First-principles data

amorphous-phase InGaZnO4, O atom (bonded to 2 In and 2 Ga; to 1 In and 2 Ga without the defect; 3.42 Å from the defect) at interstitial H (charge -1; as a hydroxyl; nearest metals Ga at 2.4 Å, In at 2.6 Å, Ga at 2.7 Å, Zn at 2.8 Å and In at 3.3 Å) by r2SCAN (remark: such values missed their lab check; a learned potential made the glass; it may ionize in a larger cell; metals trap two of the electrons, and in HSE06 such forms are almost never as stable as charge +1) => C_Q(¹⁷O) -3.92 MHz, electric-field-gradient (EFG) asymmetry η 0.82